Calculated properties

crystal, symmetry, system, functional, remark, result
Sb₂SeTe₂, -, "2D sheet, +1.2% biaxial strain in its plane", PET-MAD-S 1.6 (machine-learned potential), -, E_strained − E_unstrained 2.018 meV atom⁻¹; average in-plane stress (tensile positive) 0.855 N/m
Bi₂Sb₂S₃Se₃, "R3m, #160", "+1.5% uniaxial strain along [1-100], other dimensions held", revPBE+D3, -, "E_strained − E_unstrained 1.724 meV atom⁻¹; σ (uniaxial, tension positive) 1.343 GPa"
Zn₅S₃Te₂, "R3m, #160", -1% uniaxial strain along [11-20], DFT-PBEsol, -, "E_strained − E_unstrained 0.765 meV atom⁻¹; σ (uniaxial, tension positive) -0.801 GPa"
PbGeCSi, P3m1, "-3.6% biaxial strain in the (0001) plane, other dimensions held", DFT-PBEsol, -, E_strained − E_unstrained 38.42 meV atom⁻¹; ⟨σ_∥⟩ (tension positive) -9.274 GPa
Ba3HfTi2O9, Amm2, +2.4% uniaxial strain along [001], DFT-PBEsol, -, "E_strained − E_unstrained 4.181 meV atom⁻¹; σ (uniaxial, tension positive) 4.345 GPa"
Pb₄SSe₂Te, "Cm, #8", +0.75% biaxial strain in the (100) plane, DFT-PBEsol, -, E_strained − E_unstrained 0.667 meV atom⁻¹; ⟨σ_∥⟩ (tension positive) 0.510 GPa
epsilon-tantalum(III) nitride, "P6̄2m, #189", +3% biaxial strain in the (0001) plane, DFT-PBEsol, -, E_strained − E_unstrained 41.89 meV atom⁻¹; ⟨σ_∥⟩ (tension positive) 19.25 GPa
zinc blende cadmium monosulfide, -, -1% uniaxial strain along [001], DFT-PBEsol, -, "E_strained − E_unstrained 0.217 meV atom⁻¹; σ (uniaxial, tension positive) -0.265 GPa"
Ge₃Si₃N₈, "Imm2, #44", -0.75% biaxial strain in the (001) plane, PET-MAD-S 1.6 (machine-learned potential), -, E_strained − E_unstrained 1.625 meV atom⁻¹; ⟨σ_∥⟩ (tension positive) -3.885 GPa
In₃GaP₂As₂, "Cm, #8", -0.8% biaxial strain in the (010) plane, DFT-PBE, -, E_strained − E_unstrained 1.219 meV atom⁻¹; ⟨σ_∥⟩ (tension positive) -0.895 GPa
PtVSi, "P6₃/mmc, #194", -0.75% biaxial strain in the (0001) plane, CHGNet 0.3.0 (machine-learned potential), -, E_strained − E_unstrained 0.647 meV atom⁻¹; ⟨σ_∥⟩ (tension positive) -0.879 GPa
In3GaSe4, P3m1, -1% uniaxial strain along [1-100], PBE+D3(BJ), -, "E_strained − E_unstrained 0.491 meV atom⁻¹; σ (uniaxial, tension positive) -0.576 GPa"
Zr3Co8Al, R3m, -1.2% uniaxial strain along [0001], CHGNet 0.3.0 (machine-learned potential), -, "E_strained − E_unstrained 0.696 meV atom⁻¹; σ (uniaxial, tension positive) -1.396 GPa"
NaBiS2, R-3m, -1.6% biaxial strain in the (0001) plane, DFT-PBEsol, -, E_strained − E_unstrained 3.913 meV atom⁻¹; ⟨σ_∥⟩ (tension positive) -1.615 GPa
AuHgPb₈, "C222, #21", +3% biaxial strain in the (010) plane, vdW-DF-cx, doubtful: it includes the strain energy of another functional's geometry, E_strained − E_unstrained 21.77 meV atom⁻¹
2H-metallic silver, -, -1% biaxial strain in the (0001) plane, DFT-r2SCAN, doubtful, E_strained − E_unstrained 2.229 meV atom⁻¹
cubic strontium titanium trioxide, "Pm3̄m, #221", +1.5% uniaxial strain along [111], DFT-PBEsol, -, "E_strained − E_unstrained 2.156 meV atom⁻¹; σ (uniaxial, tension positive) 4.107 GPa"
SnPtS₄, "P3m1, #156", +1.6% biaxial strain in the (0001) plane, PBE+D3(BJ), -, E_strained − E_unstrained 5.808 meV atom⁻¹; ⟨σ_∥⟩ (tension positive) 2.789 GPa
Al₂NP, "R3m, #160", -2% biaxial strain in the (0001) plane, PBE+D3(BJ), -, E_strained − E_unstrained 7.478 meV atom⁻¹; ⟨σ_∥⟩ (tension positive) -4.204 GPa
BST 50/50, "P4/mmm, #123", +1.6% uniaxial strain along [001], PET-MAD-S 1.6 (machine-learned potential), -, "E_strained − E_unstrained 2.431 meV atom⁻¹; σ (uniaxial, tension positive) 3.954 GPa"
defect chalcopyrite zinc indium telluride, -, -0.5% biaxial strain in the (001) plane, DFT (LDA), -, E_strained − E_unstrained 0.280 meV atom⁻¹; ⟨σ_∥⟩ (tension positive) -0.264 GPa
Sr₂BN₂Br, "R3̄m, #166", -2% biaxial strain in the (0001) plane, revPBE+D3(BJ), -, E_strained − E_unstrained 5.055 meV atom⁻¹; ⟨σ_∥⟩ (tension positive) -1.935 GPa
Al2Cu, P-3m1, +3% biaxial strain in the (11-20) plane, PET-OMat-S (machine-learned potential), -, E_strained − E_unstrained 13.64 meV atom⁻¹; ⟨σ_∥⟩ (tension positive) 4.929 GPa
AlBN₂, "R3m, #160", -1% biaxial strain in the (0001) plane, PET-OMat-S (machine-learned potential), -, E_strained − E_unstrained 3.145 meV atom⁻¹; ⟨σ_∥⟩ (tension positive) -6.037 GPa
Ga2AlN3, P3m1, +2.4% uniaxial strain along [0001], revPBE, -, "E_strained − E_unstrained 7.177 meV atom⁻¹; σ (uniaxial, tension positive) 8.140 GPa"
cesium hexafluorotitanate(IV), "P3̄m1, #164", +0.75% biaxial strain in the (0001) plane, WC, -, E_strained − E_unstrained 0.422 meV atom⁻¹; ⟨σ_∥⟩ (tension positive) 0.458 GPa
Cu₃TaTe₃Se, "R3m, #160", +1.2% biaxial strain in the (10-10) plane, DFT-PBEsol, -, E_strained − E_unstrained 1.015 meV atom⁻¹
stannite-type copper zinc tin sulphide, -, "-3% uniaxial strain along [001], other dimensions held", DFT-PBE, -, "E_strained − E_unstrained 5.867 meV atom⁻¹; σ (uniaxial, tension positive) -2.892 GPa"
orthorhombic perovskite lanthanum scandium oxide, -, +1.5% uniaxial strain along [100], DFT-r2SCAN, -, "E_strained − E_unstrained 1.785 meV atom⁻¹; σ (uniaxial, tension positive) 2.861 GPa"
MgZnSe₂, "P4/mmm, #123", +2.25% shear strain between [110] and [001], DFT-PBEsol, -, E_strained − E_unstrained 1.259 meV atom⁻¹; stress in shear 0.889 GPa
BaSrSb₄O₁₂, "P2/m, #10", -0.75% biaxial strain in the (001) plane, DFT-PBE, -, E_strained − E_unstrained 1.554 meV atom⁻¹; ⟨σ_∥⟩ (tension positive) -1.943 GPa
disodium sulfate-V, -, +1.5% biaxial strain in the (001) plane, DFT-r2SCAN, -, E_strained − E_unstrained 1.372 meV atom⁻¹; ⟨σ_∥⟩ (tension positive) 1.423 GPa